Computed values

| Crystal | Theory | Result |
|---|---|---|
| B_Si at the a-Ti0.50Si0.50/Si contact (plane 5, site 1, 4 Si neighbours, sample 3) | r2SCAN (VASP, relaxed, k points: 6) | segregation energy ΔE_seg vs. bulk -0.727 eV; shift in the Schottky barrier for electrons 0.883 eV; volume change on adding the dopant -10.7 Å³ |
| Ga_Si at the a-Ti0.33(Si,Ge)0.67/Si0.5Ge0.5 contact (sample 2, plane 1, site 1, neighbours: 2 Ge, 2 Si) | r2SCAN (our DFT code, unrelaxed) | segregation energy ΔE_seg vs. bulk -0.216 eV; shift in the Schottky barrier for electrons 0.222 eV |
| arsenic replacing silicon at site 3 (surrounded by 4 Ti and 2 Si) in atomic plane 1 of sample 14 of an amorphous Ti0.50Si0.50 contact on silicon | r2SCAN (VASP, relaxed) | segregation energy ΔE_seg vs. bulk -0.831 eV; shift in the Schottky barrier for electrons -0.0147 eV; volume change on adding the dopant 2.43 Å³ |
| substitutional P on the Si site (site 5, 8 Ti and 1 Ge neighbors) in the amorphous Ti0.62(Si,Ge)0.38 contact film on Si0.5Ge0.5 (sample 1) | PET-MAD (a learned potential, unrelaxed) | segregation energy ΔE_seg vs. bulk -1.09 eV |
| Se for Si in plane 1 (site 3, with 4 Ti and 2 Si as neighbours) at a contact of amorphous Ti0.50Si0.50 on Si, sample 14 | r2SCAN (VASP, relaxed) | segregation energy ΔE_seg vs. bulk -1.52 eV; shift in the Schottky barrier for electrons -0.0208 eV; volume change on adding the dopant 3.44 Å³ |
| C-on-Ge substitution with 1 Ni and 3 Ge neighbours in the film of the a-Ni0.50Ge0.50-on-Ge contact (site 3, sample 1) | HSE06 + spin-orbit coupling | segregation energy ΔE_seg vs. bulk -0.794 eV; shift in the Schottky barrier for electrons 0.0293 eV |
| Sn substituting for Si in atomic plane 4 of the interface between amorphous Ti0.33(Si,Ge)0.67 and Si0.5Ge0.5 (site 2, 4 Si nearest neighbours, sample 3) | PET-MAD (a learned potential, unrelaxed) | segregation energy ΔE_seg vs. bulk 0.0512 eV |
| indium replacing silicon at site 4 (surrounded by 1 Ti and 4 Si) in atomic plane 3 of sample 9 of an amorphous Ti0.50Si0.50 contact on silicon | r2SCAN (VASP, relaxed, force limit: 0.02, k points: 4, spin orbit: False) | segregation energy ΔE_seg vs. bulk -1.54 eV; shift in the Schottky barrier for electrons 0.304 eV; volume change on adding the dopant 10.4 Å³ |